{"formula": "Ti4PbSiC2", "sg": "P-6m2, #187", "xc": "DFT-PBEsol", "K0 [GPa]": 154}
{"formula": "Li14MnCuO9", "sg": "P3", "case": "+3% biaxial strain in the (0001) plane", "xc": "DFT (r2SCAN)", "remark": "doubtful: the cells may be in different spin or electronic states, so their differences needn't come from the stated change", "shortest Li–X distance (X in the first shell) [angstrom]": 1.902}
{"formula": "GaScO3", "sg": "R3m, #160", "case": "lattice fixed to that of GaAlO3", "xc": "DFT-PBEsol", "mean nearest-neighbour distance [angstrom]": 1.888, "Sc-site bond length averaged over the 5 nearest neighbours [angstrom]": 1.912}
{"formula": "Hf2S", "sg": "P63/mmc", "case": "+2.25% shear strain between [0001] and [11-20]", "xc": "DFT-PBEsol", "strain-induced change in total energy [meV/atom]": 3.151, "shearing stress (τ) [GPa]": 2.364}
{"formula": "CaTl2Se2O8", "sg": "R-3m, #166", "xc": "DFT-PBEsol", "electron band mass [m_e]": 0.64}
{"formula": "Ag2HgSnSe3Te", "sg": "Cm, #8", "xc": "DFT (r2SCAN)", "VRH shear modulus G [GPa]": 12.76, "isotropic Young's modulus in the Voigt–Reuss–Hill (VRH) scheme [GPa]": 34.96, "Poisson's ratio from the Hill-averaged bulk and shear moduli": 0.370, "longitudinal acoustic velocity (polycrystalline average) [km/s]": 3.124, "polycrystalline transverse sound velocity [km/s]": 1.421, "ΘD (elastic) [K]": 154.3}
{"formula": "CsVAs2O7", "sg": "C2, #5", "case": "biaxially strained by +3% in the (010) plane", "xc": "CAM-B3LYP", "theoretical E_gap [eV]": 6.79}
{"formula": "RuH3", "sg": "Pm-3m, #221", "xc": "DFT-PBEsol", "cell volume per atom [A^3/atom]": 5.4}